DFT results

PtPHSe (Pc, No. 7); r2SCAN meta-GGA; shear modulus: 23 GPa; Young's modulus: 57 GPa
HfCr6Ge5As (Pm); r2SCAN meta-GGA; shear modulus: 79 GPa; Young's modulus: 182 GPa
NaMo3N4 (R3m, No. 160); DFT (PBEsol); shear modulus: 132 GPa; Young's modulus: 333 GPa
CaTi2O5 (Pmmn); r2SCAN meta-GGA; shear modulus: 47 GPa; Young's modulus: 117 GPa